DFT results

| Crystal | Space group | System | Functional | Remark | Substitution energy [eV] |
|---|---|---|---|---|---|
| Al2Cu | P-3m1 | Mn substituting for Cu, 1 in 9 | r²SCAN | - | 0.09 |
| triclinic Ge3 Si5 Sn6 | P1 | Al_Sn (site 5 of 6), 1 in every 12 substituted | PBEsol | doubtful: it includes the strain energy of another functional's geometry | 0.16 |
| tetragonal platinum monosulfide | - | As_S, (001)-oriented, in-plane biaxial strain of -1%, 1 of 16 sites doped | SevenNet-l3i5 (machine-learned potential) | - | 0.73 |
| Pb2TeS | R-3m | C substituting for S, under -1.5% of biaxial strain in the (0001) plane ({111} on the underlying cubic axes), 1 in 7 | PBEsol | doubtful: it includes the strain energy of another functional's geometry | 5.49 |
| EuB6 | Pm-3m | Na substituting for Eu, 1 in 4 | PBEsol | - | 2.90 |
| Li3PSeS3 | Cm | Br substituting for Se, 1 in 8 | LDA | - | -0.24 |
| rhombohedral manganese monosulfide | R-3m | Se_S, 1 in every 14 substituted | PBEsol | - | 0.48 |
| orthorhombic Al4 P1 Sb3 | Pmm2 | Si_P, (001)-oriented, in-plane biaxial strain of +2%, 1 of 4 sites doped | MACE-MPA-0 (machine-learned potential) | - | 1.42 |
| trigonal Al1 Ga3 N4 | P3m1 | C_N (site 3 of 4), 1 in every 16 substituted | SevenNet-l3i5 (machine-learned potential) | - | 3.63 |
| trigonal C4 Ge1 Si3 | P3m1 | As_C (site 4 of 4), 1 in every 16 substituted | PET-OMAD-S (machine-learned potential) | - | 2.84 |
| monoclinic Al3 Cu1 | C2/m | B_Al (next to 9 Al and 3 Cu), 1 in every 27 substituted | PBEsol | doubtful | 2.15 |
| trigonal iridium ditelluride | P-3m1 | Sb_Te, 1 in every 18 substituted | PBE+D3(BJ) | - | 0.37 |
| Mo6IrAu | Pm-3 | Pt substituting for Au, 1 in 4 | PBE | - | -1.13 |
| trigonal Al2 Ga4 N5 P1 | P3m1 | Sn_Al (next to 4 N), 1 in every 8 substituted | LDA | - | 4.55 |
| orthorhombic Al3 Nb1 Pt2 | Pmc21 | Cu_Pt (11-fold site), 1 in every 8 substituted | PBE | - | 1.27 |
| rhombohedral Br1 Cl1 N2 Ti2 | R3m | Te_Cl, 1 in every 4 substituted | PBE+D3(BJ) | - | 2.88 |
| rhombohedral lithium osmate | R-3c | Re_Os, 1 in every 8 substituted | PET-OMAD-S (machine-learned potential) | - | -2.35 |
| rhombohedral In2 P1 Sb1 | R3m | Si_In (next to 3 P and 1 Sb), 1 in every 14 substituted | MACE-MPA-0 (machine-learned potential) | - | 1.19 |
| cubic Laves phase NbCr2 | - | Ti_Cr, 1 in every 16 substituted | LDA | doubtful: it includes the strain energy of another functional's geometry | -0.15 |
| stannite CCoTS | - | Fe_Co, 1 in every 4 substituted | WC | doubtful: it includes the strain energy of another functional's geometry | -0.27 |
| Te2S | C2 | P substituting for Te, 1 in 16 | PBEsol | - | 0.43 |
| rhombohedral SbI3 | R-3 | As substituting for Sb, 1 in 8 | LDA | doubtful: it includes the strain energy of another functional's geometry | 0.54 |
| rhombohedral gallium(III) phosphide | R-3m | Ge_P, (0001)-oriented, in-plane biaxial strain of +0.75%, 1 of 14 sites doped | PET-MAD-S 1.6+D3(BJ) (machine-learned potential) | - | 0.79 |
| Li9Al4 | P-1 | Fe substituting for Al (site 2 of 2), 1 in 8 | PBEsol | doubtful: it includes the strain energy of another functional's geometry | 2.07 |